First-principles data

LAK predicts that Sc₄SbTeSeS in P2/m (remark: doubtful: it includes the strain energy of another functional's geometry) has a ΔE_mix vs. P2/m Sc₄SbTeSe₂ and P2/m Sc₄SbTeS₂ of -8.205 meV per atom.